In the lab, Ca4LiB3N6 (Im-3m) shows a density of 2.626 g/cm³ (cubic, X-ray density). Within r2SCAN meta-GGA, Ca4LiB3N6 (Im-3m) is found to have a ρ_calc of 2.65 g/cm3, an E_hull (compound itself excluded from the hull) of -41 meV atom⁻¹ and a cohesion energy of 5.43 eV/atom.

Within r2SCAN+rVV10, the (100) Pb6O10B3Br surface (Pbcm) is found to have an E_surf of 0.41 J/m^2.

Within HSE06 hybrid DFT, InBiTe (Pnma) is found to have a mean atomic volume of 36.0 Å^3/atom.

A neutral Fe vacancy in V2FeB2 (P4/mbm) (Fe-rich) was studied in r2SCAN meta-GGA, where its energy of formation equals 2.68 eV.

Within r2SCAN meta-GGA, η-carbide Fe3W3C is found to have a net magnetization of 1.09 μB/atom.

Within r2SCAN meta-GGA, the (110) InAs surface (remark: on (110), next to As and In) is found to have a DFT-r2SCAN reaction barrier for H2 dissociation starting from the free molecule and clean surface of 1.048 eV, an adsorption energy ΔE_ads of H2 dissociated into neighboring fragments, calculated with r2SCAN of 0.15 eV and a DFT-r2SCAN transition-state energy for bond cleavage in H2 of 1.05 eV.

Within r2SCAN+D4, Bi2SeS2 (R3m) is found to have a mean atomic volume of 27.3 Å^3/atom.

Within r2SCANh, Sc4Sr3O9 (R3) is found to have a net magnetization of 0.00 μB/atom.

Within r2SCAN meta-GGA, CoTl2F4 (I4/mmm) is found to have a ΔHf of -2.07 eV/atom.

Within r2SCAN+rVV10, Ga4Na2O7 (P-31m) is found to have a net magnetization of 0.00 μB/atom.

CrB-type NbB (Cmcm) was studied in r2SCAN meta-GGA, where its Wulff shape elongation equals 1.02, its flatness of the equilibrium crystal habit equals 1.06, its surface area fraction of the dominant form on the equilibrium crystal shape equals 39 %, its weighted surface energy of the Wulff shape equals 3.307 J/m^2, its formation energy ΔEf for a 5 nm crystallite equals -0.552 eV/atom and its sphericity of the Wulff shape equals 0.95.

The (111) surface of Mn2ZnGa (P4/mmm) was studied in r2SCAN meta-GGA, where its oxygen adsorption energy calculated with the r²SCAN functional equals -0.84 eV, its nitrogen adsorption energy calculated with the r²SCAN functional equals -0.21 eV and its E_ads(N) − E_ads(O) (r2SCAN) equals 0.63 eV.

Within r2SCAN meta-GGA, Pd5Ni7 (C2/m) is found to have an incompressibility of 185 GPa.

Within r2SCAN+rVV10, Li2PbGeS4 (I-42m) is found to have a ΔHf of -0.96 eV/atom.

Within r2SCAN meta-GGA, an interstitial He atom (He_i) in WC-type HfS is found to have a change in total cell magnetisation on addition of one helium atom of 0.00 μB.

Within r2SCAN meta-GGA, FeMo4Ta5 (R-3m) is found to have a mean atomic volume of 16.2 Å^3/atom.